Co(tmeda)Cl2 adsorbed on Co/Si-terminated CoSi(100), tmeda: tetramethylethylenediamine by rev-vdW-DF2 -> Co–N bond length in the adsorbate 2.27 Å, maximum Co-Cl bond length within the adsorbate 2.44 Å